Calculated properties

P substituting for N (site 2 of 3) in Hf4Zr2CN5 in C2/m (1 in 15) was studied in LDA, where its electronic DOS in a window of about ±0.4 eV centered on the Fermi energy equals 0.290 states/eV per atom. P_S in orthorhombic Y3InS in Cmcm (site fraction 1/6) was studied in HSE, where its electronic DOS in a window of about ±0.4 eV centered on the Fermi energy equals 0.572 states/eV per atom. In_Sn (site 1 of 2) in monoclinic SnGe4 in Cm (site fraction 1/6) was studied in GGA-PBEsol, where its electronic DOS in a window of about ±0.4 eV centered on the Fermi energy equals 0.140 states/eV per atom. Within GGA-PBEsol, a neutral Zn vacancy (12-fold site) in ScCu2Zn10 in P-1 (26-atom cell) is found to have an electronic DOS in a window of about ±0.4 eV centered on the Fermi energy of 0.387 states/eV per atom. Zn substituting for Ge (5-fold site) in La2ScRh4Ge3 in C222 (1 in 9) was studied in HSE (remark: doubtful: this method may have relaxed the cell to another structure than the given one), where its electronic DOS in a window of about ±0.4 eV centered on the Fermi energy equals 0.380 states/eV per atom. Within HISS, a neutral Mo vacancy (site 4 of 4) in TiMo7 in P4/mmm (32-atom cell) is found to have an electronic DOS in a window of about ±0.4 eV centered on the Fermi energy of 0.507 states/eV per atom. Within HISS, monoclinic Pd3Au8 in C2/m is found to have an electronic DOS in a window of about ±0.4 eV centered on the Fermi energy of 0.203 states/eV per atom. Ba substituting for Sr (site 2 of 4) in Sr7Ca3 in P-1 (1 in 21) was studied in GGA-PBEsol, where its electronic DOS in a window of about ±0.4 eV centered on the Fermi energy equals 1.372 states/eV per atom. Within MVS, monoclinic Nb4SeS11 in Pm is found to have an electronic DOS in a window of about ±0.4 eV centered on the Fermi energy of 0.215 states/eV per atom. Sc_Zr in hexagonal ZrRhGa in P-62m (Sc doping level: 16.7%) was studied in r²SCAN+SOC (remark: doubtful: the cell's symmetry or starting geometry may have kept it from a lower structure), where its electronic DOS in a window of about ±0.4 eV centered on the Fermi energy equals 0.583 states/eV per atom. Within mBEEF, triclinic Zr6Ni2Si5Ge in P1 (dopants on mutually distant sites) is found to have an electronic DOS in a window of about ±0.4 eV centered on the Fermi energy of 0.465 states/eV per atom. Within mBEEF, Zr4Sn4Fe2CoNi in P4 is found to have an electronic DOS in a window of about ±0.4 eV centered on the Fermi energy of 0.659 states/eV per atom, a spin polarization near the Fermi level of -16.68 % and a highest spin magnetic moment among all atomic sites of 2.032 Bohr magnetons. Within rev-vdW-DF2, monoclinic W2Re2MoS6Se4 in Cm is found to have an electronic DOS in a window of about ±0.4 eV centered on the Fermi energy of 0.358 states/eV per atom and an enthalpy of mixing ΔH_mix from the Cm end members W2Mo3S6Se4 and W2Re3S6Se4 of 17.43 meV/atom. orthorhombic Zr5TiGa2C2 in Amm2 was studied in HISS, where its electronic DOS in a window of about ±0.4 eV centered on the Fermi energy equals 0.462 states/eV per atom and its enthalpy of mixing ΔH_mix from the Cmcm end members Ti3GaC and Zr3GaC equals 29.10 meV/atom. A neutral O interstitial in Hf5Si4 in P-31m (54-atom cell) was studied in TPSS, where its electronic DOS in a window of about ±0.4 eV centered on the Fermi energy equals 0.441 states/eV per atom. Neutral In_Ag (site 1 of 2) in orthorhombic Ag2In in Pnma (periodic cell with 24 atoms) was studied in GGA-PBEsol, where its electronic DOS in a window of about ±0.4 eV centered on the Fermi energy equals 0.301 states/eV per atom. Within WC, rhombohedral AgCu6 in R-3 is found to have an electronic DOS in a window of about ±0.4 eV centered on the Fermi energy of 0.289 states/eV per atom. Within optB88-vdW, cubic Ta2WMo in Fm-3m is found to have an electronic DOS in a window of about ±0.4 eV centered on the Fermi energy of 0.733 states/eV per atom. Within LDA, tetragonal Zr3PdZn2 in P4/mmm is found to have an electronic DOS in a window of about ±0.4 eV centered on the Fermi energy of 0.799 states/eV per atom. Within BEEF-vdW, neutral V_Ta in cubic ScTaFe4 in F-43m (periodic cell with 24 atoms) is found to have an electronic DOS in a window of about ±0.4 eV centered on the Fermi energy of 0.924 states/eV per atom, a spin polarization near the Fermi level of -9.65 %, a total spin moment ms of the cell of 25.21 Bohr magnetons and a highest spin magnetic moment among all atomic sites of 1.950 Bohr magnetons. Pt substituting for Sn in D019 Ti3Sn in P63/mmc (5.56% Pt) was studied in GGA-PBEsol (remark: doubtful: the average over energy may be far from the value at the Fermi level itself, and can even change the other way), where its electronic DOS in a window of about ±0.4 eV centered on the Fermi energy equals 1.205 states/eV per atom. Neutral Sc_Au in tetragonal ScPdAuAg in I-4m2 (periodic cell with 32 atoms) was studied in HSE, where its electronic DOS in a window of about ±0.4 eV centered on the Fermi energy equals 0.361 states/eV per atom. Within HSE, neutral V_Sb in cubic Pd3Sb2S2 in I213 (periodic cell with 28 atoms) is found to have an electronic DOS in a window of about ±0.4 eV centered on the Fermi energy of 0.230 states/eV per atom. Within HSE, tetragonal TiPt6Ga in P4/mmm is found to have an electronic DOS in a window of about ±0.4 eV centered on the Fermi energy of 0.389 states/eV per atom.